bare (-111) surface of monoclinic HfO2, surface O atom (bonded to 3 Hf, and to Zn of the adsorbate; 0.6 Å below the adsorbate-free surface's top heavy atom) beside intact adsorbed ZnEt2, coverage 0.76 per nm²; r2SCAN+rVV10; smallest bond length d(O–Hf): 2.13 angstrom; distance from O to its farthest bonded Hf neighbor: 2.33 angstrom; O(surface)-Zn(adsorbate) bond distance: 2.26 angstrom